DFT results

[HSE06 hybrid DFT] KLaSiSe2S2 in P21: formation enthalpy = -1.54 eV atom⁻¹